1. amorphous InGaO_x (In/Ga = 1/1), In atom (bonded to 6 O; 3.64 Å from the defect) at an O vacancy (charge 0; the missing O was bonded to 2 In and 1 Ga; nearest metals Ga at 1.6 Å, In at 2.0 Å, In at 2.3 Å, In at 3.6 Å and In at 3.7 Å): DFT (r2SCAN) (remark: such values missed their lab check, which had only other elements; a learned potential made the glass) quadrupole coupling constant C_Q of ¹¹⁵In 195 MHz, EFG asymmetry parameter η 0.59
2. rearranged form of bare C54-TiSi2(001), after adsorbing 5.1 I per nm², reaction HI(g) → I(surface) + 1/2 H2(g), 1.57 nm² cell: r²SCAN+rVV10 (remark: not checked against measurements; a rebuilt layer, which a real surface needn't reach) mean energy change of the reaction on going from zero to this coverage -2.04 eV